Computed values

hexagonal Sb2InP3(11-20) slab (space group P-6m2), t_film = 9.3 Å; PBE; average DOS within approximately ±0.2 eV of the Fermi level: 0.204 states/eV per atom
rhombohedral Pt3SrBa2Sb3 (space group R32); r²SCAN; average DOS within approximately ±0.2 eV of the Fermi level: 0.523 states/eV per atom
Au3CuSn4 (space group C2/m), (100) surface, 16.1 Å film; revPBE+D3(BJ); average DOS within approximately ±0.2 eV of the Fermi level: 0.440 states/eV per atom
monoclinic W3Ti2(100) slab (space group C2/m), t_film = 6.4 Å; PBE; average DOS within approximately ±0.2 eV of the Fermi level: 1.235 states/eV per atom